First-principles data

gaseous PO2F, name: fluorodioxophosphorus by binary-encounter-Bethe (BEB) theory on Hartree-Fock orbitals with an ωB97M-V threshold (remark: not checked against measurements) → total cross section for ionization by electron impact at 15 eV 0.0969 Å², total cross section for ionization by electron impact at 20 eV 0.795 Å²